Calculated properties

alpha-europium(II) metaborate, temperature: 300 K by r2SCAN -> median heat-carrier MFP 8.5 nm
Ag2CdO4 [I41/a], holes by HSE06 + SOC (remark: The holes are so heavy that they may hop rather than move in bands, which the calculation assumes) -> Seebeck coefficient S at T = 600 K and doping concentration 1e+18 cm⁻³ 865 uV/K, Seebeck coefficient S at T = 600 K and doping concentration 1e+19 cm⁻³ 667 uV/K, Seebeck coefficient S at T = 600 K and doping concentration 1e+20 cm⁻³ 469 uV/K, Seebeck coefficient S at T = 600 K and doping concentration 1e+21 cm⁻³ 271 uV/K
trigonal CoCu [P3̄m1, no. 164] by r2SCAN + SOC -> anisotropy constant K -0.39 MJ/m³, magnetocrystalline energy -0.054 meV per magnetic atom
triclinic Ag₆Au₂Pd₃ [P1̄, no. 2] by r2SCAN -> V_zz at the Au nucleus -2.84 ×10²¹ V/m², EFG asymmetry parameter η at the Au site 0.72, size of the Au NMR quadrupolar coupling C_Q 37.6 MHz, highest Au NQR frequency 20.4 MHz
Gd3Mg3HgGa2 [P-62m] by r2SCAN -> EFG asymmetry parameter η at the Mg site 0.27
tetragonal H₅IrMg₂ [I4mm, no. 107], 193Ir Mössbauer effect by r2SCAN -> QS(Ir) -0.76 mm/s, V_zz at the Ir nucleus -4.91 ×10²¹ V/m², EFG asymmetry parameter η at the Ir site 0.00
trigonal Mo₃S₄Se₄W [P3m1, no. 156] by HSE06 + SOC -> undoped conductivity σ along lattice vector c divided by scattering time τ at 600 K 4.7e-05 ×10¹⁸ per Ω m s, undoped conductivity σ along lattice vector c divided by scattering time τ at 900 K 0.0015 ×10¹⁸ per Ω m s
Ba2BiSbO6 [C2/m], La on Ba's site, in the growth that favours it most by r2SCAN with HSE06 band edges -> formation energy with the Fermi level at midgap 0.80 eV
thortveitite (scandium pyrosilicate), magnesium substitutional on scandium (MgSc), at the allowed chemical potentials that minimize its formation energy by r2SCAN with HSE06 band edges (remark: further charges may be stable) -> formation energy with the Fermi level at midgap 0.02 eV
tetragonal Au₄BaIn₄ [P4₂/nmc, no. 137] by r2SCAN -> V_zz at the Au nucleus -11.9 ×10²¹ V/m², EFG asymmetry parameter η at the Au site 0.25
1L-BiBrTe/1L-BiTeBr by HSE06 with a spin-orbit shift -> calculated energy gap of the bottom layer 1.226 eV, calculated energy gap of the top layer 1.226 eV
anti-K2NiF4-type Ba₄Bi₂O, electron carriers by r2SCAN + SOC (remark: The undoped crystal's own electrons and holes change the coefficient by 10 μV/K or more up to 10¹⁸ per cm³ at 600 K and up to 10¹⁹ at 900 K, and the second set's often at heavier doping and lower temperature too. Those values hang on the gap, and on giving electrons and holes the same relaxation time. r2SCAN usually makes a gap too narrow. HSE06 gives these bands a gap of 0.48 eV) -> max. power factor/τ (Seebeck magnitude ≥ 100 μV/K, T = 900 K) 29 ×10¹⁰ W/(m K² s)
film of Pm3̄m SrTiO₃(100) on P4/nmm BiOCl(001) by r2SCAN+rVV10 with HSE06 band edges (remark: this method missed its lab check) -> conduction band offset of the film with respect to the substrate 1.94 eV
tetragonal BaPdPtSb₂ [I4/mmm, no. 139] by r2SCAN+rVV10 -> EFG asymmetry parameter η at the Pd site 0.25
La4PdN2 [Cmcm] by r2SCAN -> maximum ρλ over the transport axes 94.1 ×10⁻¹⁶ Ω m²
rhombohedral chromium(III) carbodiimide [R3̄c, no. 167], temperature: 600 K by r2SCAN -> median heat-carrier MFP 31 nm, median lifetime of heat-carrying phonons 7.4 ps